Computed values

DFT (r2SCAN) predicts that Na2SnO3 [C2/c] (at 600 K) has a cubic forces at classical thermal displacements percent of harmonic of 24, a four phonon percent of heat carrying phonons scattering of 17 and a tunnelling percent of conductivity of 20.
r2SCAN + SOC predicts that electrons in the conduction band of NaSH [P21/m] has a highest power factor over relaxation time (with a coefficient of at least 100 microvolt per K, 300 K) of 3.0 ×10¹⁰ W/(m K² s) and a highest power factor over relaxation time (with a coefficient of at least 100 microvolt per K, 600 K) of 15 ×10¹⁰ W/(m K² s).